First-principles data

AuSr<sub>2</sub>N (space group R-3m) was studied in PBEsol, where its formation energy from the elements equals -0.64 eV/atom.

AlPtMoTi (space group Pmmm) was studied in LDA (remark: doubtful: it includes the strain energy of another functional's geometry), where its formation energy from the elements equals -0.65 eV/atom.

Within BLYP, AlAgO<sub>2</sub> (space group I-42d) is found to have a formation energy from the elements of -2.13 eV/atom.

Within LDA, Ga<sub>2</sub>AlN<sub>3</sub> (space group Imm2) is found to have a formation energy from the elements of -1.09 eV/atom.

SnHfSe<sub>4</sub> (space group Cmmm) was studied in MACE-MPA-0 (machine-learned potential), where its formation energy from the elements equals -0.67 eV/atom.

Within r2SCAN, Pd<sub>5</sub>Ta (space group Cmmm) is found to have a formation energy from the elements of -0.41 eV/atom.

ordered TaW<sub>0.5</sub>Mo<sub>0.5</sub>As<sub>2</sub> (space group Amm2) was studied in PBEsol, where its formation energy from the elements equals -0.36 eV/atom.

GaIn<sub>2</sub>YN<sub>4</sub> (space group P-42m) was studied in r2SCAN, where its formation energy from the elements equals -0.55 eV/atom.

Within optB88-vdW, ordered Zr<sub>0.5</sub>Ti<sub>0.5</sub>Ge<sub>0.5</sub>Si<sub>1.5</sub> (space group C2) (remark: doubtful: it includes the strain energy of another functional's geometry) is found to have a formation energy from the elements of -0.41 eV/atom.

Within LDA, InAu<sub>5</sub> (space group P-6m2) is found to have a formation energy from the elements of 0.01 eV/atom.

Within HSE06, Ca<sub>4</sub>PAsI<sub>2</sub> (space group P2/m) is found to have a formation energy from the elements of -1.57 eV/atom.

Within LDA, Ga2Al3P2Sb3 (space group R3m) (remark: doubtful: it includes the strain energy of another functional's geometry) is found to have a formation energy from the elements of -0.22 eV/atom.

MoSSe (space group P2<sub>1</sub>/m) was studied in r2SCAN+rVV10, where its formation energy from the elements equals -0.79 eV/atom.

ZrPtZn (space group P-62m) was studied in PBEsol, where its formation energy from the elements equals -0.83 eV/atom.

Mn<sub>4</sub>Mo (space group I4/m) was studied in r2SCAN (remark: doubtful), where its formation energy from the elements equals 0.18 eV/atom.

MgZnS2 (space group P-4m2) was studied in WC (remark: doubtful: it includes the strain energy of another functional's geometry), where its formation energy from the elements equals -1.13 eV/atom.

ordered Sn<sub>0.5</sub>Si<sub>0.5</sub>O<sub>2</sub> (space group P6<sub>3</sub>) was studied in HSE06, where its formation energy from the elements equals -2.11 eV/atom.

Within PBEsol, RbK4AuBi2 (space group R-3m) is found to have a formation energy from the elements of -0.40 eV/atom.

Within vdW-DF3-opt2, Na2AlGaS3Te (space group P1) is found to have a formation energy from the elements of -1.04 eV/atom.

CdCaSi<sub>2</sub>N<sub>4</sub> (space group I-4) was studied in RPA@r2SCAN, where its formation energy from the elements equals -1.00 eV/atom.

HfGa<sub>2</sub>ZnN<sub>4</sub> (space group I-42m) was studied in RPA@r2SCAN, where its formation energy from the elements equals -0.75 eV/atom.

Within r2SCAN, K<sub>3</sub>BP<sub>2</sub> (space group C2/c) is found to have a formation energy from the elements of -0.55 eV/atom.

ordered BeSiP<sub>1.5</sub>As<sub>0.5</sub> (space group C2) was studied in r2SCAN, where its formation energy from the elements equals -0.41 eV/atom.

Within HSE06, In<sub>2</sub>LiAsTe<sub>2</sub> (space group I-4m2) is found to have a formation energy from the elements of -0.63 eV/atom.

Within vdW-DF2, SnCdF<sub>6</sub> (space group P312) is found to have a formation energy from the elements of -2.52 eV/atom.

CdNiYSi<sub>2</sub> (space group I-4m2) was studied in LAK, where its formation energy from the elements equals -0.36 eV/atom.

GaZnCoPt (space group F-43m) was studied in HSE06 (remark: not the ground state), where its formation energy from the elements equals -0.57 eV/atom.

Within LDA, Zn<sub>2</sub>Si (space group Fm-3m) is found to have a formation energy from the elements of 0.12 eV/atom.

Li<sub>2</sub>Sr (space group P6/mmm) was studied in LDA, where its formation energy from the elements equals 0.02 eV/atom.

In<sub>2</sub>AlSe<sub>2</sub>O<sub>2</sub> (space group C2/m) was studied in PBEsol, where its formation energy from the elements equals -1.13 eV/atom.

Within vdW-DF-C09, ordered CuIn<sub>0.75</sub>Ga<sub>0.25</sub>O<sub>2</sub> (space group P-3m1) (remark: doubtful: it includes the strain energy of another functional's geometry) is found to have a formation energy from the elements of -1.25 eV/atom.

Within HSE06, ZnAu<sub>4</sub>In<sub>3</sub> (space group P4/mmm) (remark: doubtful: it includes the strain energy of another functional's geometry) is found to have a formation energy from the elements of -0.12 eV/atom.